Calculated properties

Compound  Case  Functional  Remark  Result
Li/3C-SiC(100)  -  r²SCAN with HSE06 band edges  this method failed its lab check  electron Schottky barrier 0.35 eV; hole Schottky barrier 1.87 eV
TiAl on Cd2SeTe(001)  -  r²SCAN  -  interfacial energy σ -0.11 J/m2
Bi₂O₃(010) with a Hf(0001) overlayer  -  r²SCAN+rVV10  the interface didn't stay intact; this method failed its lab check  ideal work of separation (W_sep) 3.27 J/m2; metal–substrate work of adhesion Wa (not exceeding 2σ_metal) 3.27 J/m2; angle of contact 59 °
Al₂O₃(0001) [R3̄c]/BaHBr(101) [P4/nmm] interface  -  r²SCAN+rVV10  -  separation work 1.13 J/m2; minimum distance across the interface d_min 1.66 Å; interfacial dipole shift 0.04 eV
interface of β-Ga₂O₃ with β-Al₀.₂₅In₀.₂₅Ga₁.₅O₃ grown on β-Al₀.₂₅In₀.₂₅Ga₁.₅O₃(010)  -  a dielectric-dependent hybrid+SOC  -  conduction band offset Ec(β-Al₀.₂₅In₀.₂₅Ga₁.₅O₃) − Ec(β-Ga₂O₃) 0.024 eV; calculated bandgap of β-Ga₂O₃ 4.925 eV; calculated bandgap of β-Al₀.₂₅In₀.₂₅Ga₁.₅O₃ 4.944 eV
B substituting for Si at the TiSi(001)/Si(111) interface  areal density 1.95 × 10¹⁴ cm⁻²  r²SCAN  another sort of site lies lower; the contact is strongly strained; a lone dopant may differ; an idealized interface; this method failed its lab check  energy on the substitutional site in the interior of Si relative to the main interface site 0.70 eV; energy change on moving the solute from the main interface site to a substitutional site in the 6th Si atomic layer 0.55 eV; ΔE (substituting for Si in Si atomic layer 3, relative to the main interface site) 0.34 eV; ΔE (substituting for Si in Si atomic layer 2, relative to the main interface site) 0.00 eV; energy difference ΔE for Si-site substitution in the first Si atomic layer, measured from the main interface site 0.14 eV; energy of the Si-site substitutional defect in the first atomic layer on the TiSi side, relative to the primary interface site 0.24 eV
NiSi₂/ZnTe(110)  -  r²SCAN with HSE06 band edges  this method failed a lab check: a barrier's change between two contacts on one III–V crystal; this method failed a lab check: a barrier's change between two nitrides or other such compounds on Si or Ge  electron Schottky barrier 1.36 eV; hole Schottky barrier 0.60 eV
C(110) [Fd3̄m] on top of SrNb₂O₆(010) [P2₁/c]  -  r²SCAN+rVV10 with HSE06 band edges  -  valence band offset Ev(C) − Ev(SrNb₂O₆) 2.11 eV; conduction band offset Ec(C) − Ec(SrNb₂O₆) 2.90 eV
W(110) contact to 1L MoSi₂N₄  -  r²SCAN+rVV10  -  unrelaxed work of separation W_sep 0.430 J/m2; interfacial spacing 3.419 Å; contact work function 4.900 eV; vacuum level with the sheet relative to that without it -0.946 eV
MgF₂(100) [P4₂/mnm]/RuO₂(100) [P4₂/mnm] interface  -  r²SCAN+rVV10  an idealized interface; this method failed its lab check  inverse interfacial capacitance density at fixed ionic positions 2.3 m²/F; interface contribution to EOT (frozen ions) 0.8 Å
RuZn deposited on a-Al₂O₃  -  r²SCAN  a learned potential made the glass; this method failed a lab check: effective work function on HfO₂  gate electrode EWF 3.856 eV
crystalline NbRu deposited on a-HfSiO₄, with 2 interfacial O atoms per nm²  -  r²SCAN  a learned potential made the glass; this method failed its lab check  gate electrode EWF 4.356 eV